Simulation summary

| Crystal | Case | Functional | Remark | Result |
|---|---|---|---|---|
| bare Ge(100), with buckled dimers (p(2×2)) | surface Ge atom (bonded to 3 Ge, and to Si of the adsorbate; 0.3 Å below the adsorbate-free surface's top heavy atom) beside the adsorbed product of the step SiMe3(NMe2) → SiMe3* + NMe2*, coverage 0.78 per nm² | HSE06 ΔSCF on r²SCAN+rVV10 geometries | its lab check passed, but had no case like this; a 3p hole stands in for the 3d one; the product may have lower forms | germanium 3d5/2 ionisation energy referred to the adsorbate-free surface's vacuum level after calibration against a single measured line 33.76 eV; Ge 3d5/2 BE shift from the substrate signal -0.06 eV |
| Si0.5Ge0.5(100), with OH on each dimer's Si and H on its Ge, on alternate sides of the row | surface Ge atom (bonded to H, 2 Ge and Si, and to Mo of the adsorbate; 1.7 Å below the adsorbate-free surface's top heavy atom) beside reacted MoO2Cl2 (split into Cl2MoO (on Ge and H) and O (on Ge and Si)), coverage 0.82 per nm² | r²SCAN ΔSCF on r²SCAN+rVV10 geometries | its lab check passed, but had no case like this; one random arrangement of the alloy; a 3p hole stands in for the 3d one; other products may be lower | germanium 3d5/2 ionisation energy referred to the adsorbate-free surface's vacuum level after calibration against a single measured line 33.45 eV; Ge 3d5/2 BE shift from the substrate signal 0.13 eV; Ge 3d5/2 initial-state shift vs. the substrate line 0.07 eV; final-state term of ΔEB(Ge 3d5/2) relative to the substrate peak 0.06 eV |